DFT results

MgBeZn2Te4 (P3m1) by SevenNet-0 (machine-learned potential) → lowest optical phonon at the zone centre (negative if imaginary) 32.89 cm⁻¹